| Compound | Space group | Method | Computed SOC-corrected minimum direct gap [eV] |
|---|---|---|---|
| Rb5SI2Br | Cmcm | r²SCAN+rVV10 | 2.39 |